{"formula": "Sr3Si5", "sg": "Fdd2", "xc": "DFT-r2SCAN", "wavelength of the reflectance dip [nm]": 460, "dip reflectance [%]": 38}
{"formula": "Ti4RhCu", "sg": "P4/mmm", "xc": "DFT-r2SCAN", "wavelength of the reflectance dip [nm]": 400, "dip reflectance [%]": 43}
{"formula": "CaRhCuSi2", "sg": "I-4m2", "xc": "DFT-r2SCAN", "wavelength of the reflectance dip [nm]": 430, "dip reflectance [%]": 33}
{"formula": "Ag2SnSe3", "sg": "Imm2", "xc": "r2SCAN+rVV10", "wavelength of the reflectance dip [nm]": 480, "dip reflectance [%]": 23}
{"formula": "Ba2Mg6Ag3", "sg": "P-62m", "xc": "DFT-r2SCAN", "wavelength of the reflectance dip [nm]": 570, "dip reflectance [%]": 71}
{"formula": "YNiAs2", "sg": "P4/nmm", "xc": "DFT-r2SCAN", "wavelength of the reflectance dip [nm]": 440, "dip reflectance [%]": 43}
{"formula": "YMnCoSi2", "sg": "I-4m2", "xc": "DFT-r2SCAN", "wavelength of the reflectance dip [nm]": 400, "dip reflectance [%]": 43}
{"formula": "Ca2Cu3ZnSn4", "sg": "P-4m2", "xc": "DFT-r2SCAN", "wavelength of the reflectance dip [nm]": 580, "dip reflectance [%]": 44}
{"formula": "Sr2Ni3AuSb4", "sg": "P-4m2", "xc": "DFT-r2SCAN", "wavelength of the reflectance dip [nm]": 510, "dip reflectance [%]": 36}
{"formula": "Ba2CuAuN", "sg": "P4/mmm", "xc": "r2SCAN+rVV10", "wavelength of the reflectance dip [nm]": 450, "dip reflectance [%]": 18}
{"formula": "Hf5Ru6Al", "sg": "Immm", "xc": "DFT-r2SCAN", "wavelength of the reflectance dip [nm]": 460, "dip reflectance [%]": 45}
{"formula": "Pd2Au3Zn4", "sg": "C2/m", "xc": "DFT-r2SCAN", "wavelength of the reflectance dip [nm]": 400, "dip reflectance [%]": 39}
{"formula": "Y3Se2S2", "sg": "C2/m", "xc": "r2SCAN+rVV10", "wavelength of the reflectance dip [nm]": 660, "dip reflectance [%]": 9}
{"formula": "HfZrMo", "sg": "I4mm", "xc": "DFT-r2SCAN", "wavelength of the reflectance dip [nm]": 600, "dip reflectance [%]": 47}
{"formula": "Ba2Sr2Mg3", "sg": "R-3m", "xc": "DFT-r2SCAN", "wavelength of the reflectance dip [nm]": 420, "dip reflectance [%]": 45}
{"formula": "V4ZnC2S", "sg": "P-6m2", "xc": "DFT-r2SCAN", "wavelength of the reflectance dip [nm]": 610, "dip reflectance [%]": 51}
{"formula": "Ca3Zn3Al8", "sg": "Immm", "xc": "DFT-r2SCAN", "wavelength of the reflectance dip [nm]": 700, "dip reflectance [%]": 59}
{"formula": "Sc4Au3Ge", "sg": "R-3m", "xc": "DFT-r2SCAN", "wavelength of the reflectance dip [nm]": 600, "dip reflectance [%]": 37}
{"formula": "AmScSb", "sg": "P4/nmm", "xc": "r2SCAN+rVV10", "wavelength of the reflectance dip [nm]": 550, "dip reflectance [%]": 30}
{"formula": "MgRu3Si2", "sg": "P4/mmm", "xc": "DFT-r2SCAN", "wavelength of the reflectance dip [nm]": 630, "dip reflectance [%]": 32}
{"formula": "BaAg2Ga", "sg": "P63/mmc", "xc": "DFT-r2SCAN", "wavelength of the reflectance dip [nm]": 420, "dip reflectance [%]": 23}
{"formula": "Sc5Ti3N8", "sg": "R-3m", "xc": "DFT-r2SCAN", "wavelength of the reflectance dip [nm]": 650, "dip reflectance [%]": 8}
{"formula": "Heusler LiAg2Sn", "sg": "Fm-3m", "xc": "DFT-r2SCAN", "wavelength of the reflectance dip [nm]": 640, "dip reflectance [%]": 19}
{"formula": "Ca2YScTe4", "sg": "P2/m", "xc": "r2SCAN+rVV10", "wavelength of the reflectance dip [nm]": 640, "dip reflectance [%]": 12}
{"formula": "TaCrSi", "sg": "P-62m", "xc": "DFT-r2SCAN", "wavelength of the reflectance dip [nm]": 580, "dip reflectance [%]": 55}
{"formula": "CeCu2In", "sg": "Fm-3m", "xc": "DFT-r2SCAN", "wavelength of the reflectance dip [nm]": 500, "dip reflectance [%]": 36}
{"formula": "FeNi7", "sg": "Fm-3m", "xc": "DFT-r2SCAN", "wavelength of the reflectance dip [nm]": 430, "dip reflectance [%]": 62}
{"formula": "SrPtSnGe2", "sg": "I4mm", "xc": "DFT-r2SCAN", "wavelength of the reflectance dip [nm]": 460, "dip reflectance [%]": 49}
{"formula": "Au4Zn3", "sg": "R-3m", "xc": "DFT-r2SCAN", "wavelength of the reflectance dip [nm]": 480, "dip reflectance [%]": 67}
{"formula": "CrMn2Zn", "sg": "P4/mmm", "xc": "DFT-r2SCAN", "wavelength of the reflectance dip [nm]": 460, "dip reflectance [%]": 39}
{"formula": "Co2ZnC", "sg": "R-3m", "xc": "DFT-r2SCAN", "wavelength of the reflectance dip [nm]": 410, "dip reflectance [%]": 42}
{"formula": "Ba2Au4SnBi3", "sg": "P-4m2", "xc": "r2SCAN+rVV10", "wavelength of the reflectance dip [nm]": 440, "dip reflectance [%]": 48}